DFT results

Q: What does DD-r2SCAN give for Al on C's site next to Mg on C's site in C in Fd-3m (in its lowest form at each charge)?
A: The (1+/0) charge transition level above the VBM is 1.00 eV, the rate of change with pressure of ET − EV for the (+1/0) level is -3 meV/GPa and the pressure dependence of the (+1/0) level depth below EC, d(EC − ET)/dP is 8 meV/GPa.

Task: estimate the HSE06-D3(BJ) on r2SCAN+rVV10 geometries result for WSe2 (6 layers) in stacking configuration AbA→BcB→CaC→AbA→BcB→AbA (atomic planes listed from the bottom, A/B/C for anions and a/b/c for cations) (remark: not checked against measurements).
Answer: out-of-plane potential difference (top minus bottom, in vacuum) -138.3 mV and OOP 2D polarization (positive when pointing up) -1.225 pC/m

Task: estimate the DFT-HSE06 result for a pair made of Hf-site In and Hf-site Lu in monoclinic hafnium dioxide in P21/c (total magnetic moment 1 μB for q = -1 and 0 μB for q = -2, metastable configuration at q = -1) (remark: one charge is never the lowest (negative U); the pair isn't bound at some charges; such values missed their lab check).
Answer: energy of the effective phonon mode at charge -1, 1D configuration coordinate for the -1/-2 transition 23 meV, Franck–Condon energy EFC in final charge state -2, from the ground-state geometry of initial charge state -1 1.25 eV, Huang–Rhys factor on the q = -2 potential energy surface, starting from the q = -1 structure 38, energy of the effective phonon mode at charge -2, 1D configuration coordinate for the -1/-2 transition 28 meV and emission bandwidth at 0 K for electron capture by a center of charge -1 0.53 eV

Q: What does DD-PBE0 on HSE06 geometries give for a pair made of Al-site Hf and Al-site Hf in wurtzite aluminium nitride in P63mc (charge 0, spin 1, about Cs symmetry, nucleus: Al with 4 N at 1.85 to 1.90 Å, 3.03 Å from the atom with the most spin) (remark: the ground state is unsure; the isotropic part lacks core polarization)?
A: The ²⁷Al isotropic hyperfine coupling constant is 7.44 MHz and the axial part b of the aluminum-27 hyperfine interaction (A∥ = A_iso + 2b) is -0.52 MHz.

Q: What does DFT-HSE06 give for interstitial Pd in Zn2SnO4 in P4122 (remark: a lower state may be missing; this method missed its lab check on levels)?
A: The zero-phonon line for hole capture in charge state +1 is 1.97 eV and the reorganization energy for hole capture by the q = +1 defect is 1.97 eV.

Task: estimate the r2SCAN+rVV10 result for the reaction O(surface) + F2(g) → 2 F(surface) + 1/2 O2(g) on originally bare (1-102) face of alpha-Al2O3 with 0.8 oxygen atoms removed per square nanometer and 2 F put in place of each (simulation cell with a 1.22 nm² cross-section parallel to the surface) (remark: not checked against measurements).
Answer: mean energy change of the reaction on going from zero to this coverage -5.33 eV

Q: What does DD-r2SCAN give for a pair made of Ga-site Sn and a Ga vacancy in zinc-blende gallium monoarsenide (energetically preferred configuration in each charge state)?
A: The (0/1-) charge transition level above the VBM is 0.31 eV, the rate of change with pressure of ET − EV for the (0/-1) level is -12 meV/GPa and the pressure dependence of the (0/-1) level depth below EC, d(EC − ET)/dP is 126 meV/GPa.

Q: What does LAK on r2SCAN geometries give for a Zn atom (bonded to 4 O at 1.93 to 2.04 Å) (the higher in coupling of 2 such) in amorphous InGaZnO_x (In/Ga/Zn molar ratio 1/2/1) (pristine structure from quench run 5) (remark: such values missed their lab check; a learned potential made the glass)?
A: The C_Q (e²qQ/h) of ⁶⁷Zn is 13.7 MHz.

Task: estimate the optB88-vdW on rev-vdW-DF2 geometries result for an ordered monolayer of the thiol C6HF5S (R-SH → RS* + ½ H2, R = pentafluorophenyl) on bare Cu(100) surface (Γ = 3.94 molecules nm⁻², 2/cell) (remark: not checked against measurements; without the metal adatoms that real thiolates bind).
Answer: ΔE_rxn per molecule (vs uncoated surface + gas, negative if favourable) -1.93 eV

Task: estimate the HSE06-D3(BJ)//r2SCAN+rVV10 result for the reaction O-H* + SiCl4 → O-SiCl3* + HCl (first ligand exchange) on hydroxylated wurtzite ZnO(0001), with 5.6 bridging OH per nm² (calculated in a cell of 1.08 square nanometers) (remark: not checked against measurements; other bonds change too; the polar slab has an unscreened field).
Answer: ΔE_rxn (separated reactants → separated products) -1.23 eV

Task: estimate the DFT-PBEsol result for TiAl3 in I4/mmm (D022 structure, in shear on (001) along [010], other stresses relaxed) (remark: the same calculation in r2SCAN missed its lab check).
Answer: ideal shear strength (first maximum of the true stress) 15.8 GPa

Task: estimate the r2SCAN+rVV10 result for a gain peak (mostly the O-H stretch of weakly hydrogen-bonded OH bonded to Mg and Si) in the infrared difference spectrum (after less before, reacting groups only, field normal to the surface, 20 cm-1 line width) of the step Mg-O-H* + HfCl4 → Mg-O-HfCl3* + HCl (earlier: MgCp2 binds at O-H and loses Cp as CpH, then H2O replaces the grafted group's Cp with OH, releasing CpH) on (101) surface of α-cristobalite SiO2 with 4.9 Q³ silanols/nm² (cell covering 1.6 square nanometres) (remark: such values missed their lab check in r2SCAN+rVV10; other bonds also changed, which the equation doesn't show; the product may have lower forms).
Answer: harmonic vibrational wavenumber ν̃ 3589 1/cm

Task: estimate the DFT-r2SCAN result for an O atom (of a hydroxyl; neighbours Ga at 1.97 Å (which has 5 O), Ga at 2.09 Å (5 O), Ga at 2.25 Å (5 O); H at 0.964 Å; 0.96 Å from the defect) at interstitial H (charge -1; as a hydroxyl; nearest metals Ga at 2.6 Å, Ga at 2.6 Å, Ga at 2.8 Å, Ga at 2.8 Å and In at 3.0 Å) in amorphous In-Ga oxide (In:Ga = 1:5) (remark: such values missed their lab check; a learned potential made the glass; the structure isn't a minimum in HSE06; metals trap two of the electrons, and in HSE06 such forms are almost never as stable as charge +1; includes a lasting rearrangement of the glass).
Answer: C_Q (e²qQ/h) of ¹⁷O -6.95 MHz and quadrupolar asymmetry 0.50

Q: What does r2SCAN on r2SCAN+rVV10 geometries give for an O atom (in O2; bonded to O; accepting an H bond from N) of reacted O3 (split into H2NO (with NH2 from the slab, with no bond to the surface) and O2 (on Si)) on β-Si3N4(10-10) surface with 4.5 NH2 and 4.5 NH groups per nm² (coverage = 0.76/nm2) (remark: other products may be lower)?
A: The Bader charge on O in the ground state is -0.23 e.

Task: estimate the DFT-r2SCAN result for a pair made of Ga-site Li and Ga-site Mn in hexagonal gallium mononitride (charge -2, Cs symmetry, local vibrational mode: the 4th highest of 8, mostly of atoms other than the defect's Li, in a phonon gap) (remark: its lab check passed, but had no case like this).
Answer: harmonic frequency shift on replacing the defect's ⁷Li with ⁶Li 3.4 1/cm and isotopic shift in harmonic frequency on replacing ¹⁴N with ¹⁵N at a site 2.03 Å from the defect's Li -6.9 1/cm

Q: What does LAK on r2SCAN geometries give for an O atom (bonded to 3 Ga and 1 Zn at 1.88 to 2.07 Å) in amorphous Ga-Zn oxide (Ga:Zn = 5:1) (defect-free, quenched sample 5) (remark: such values missed their lab check; a learned potential made the glass)?
A: The C_Q (e²qQ/h) of ¹⁷O is 2.18 MHz.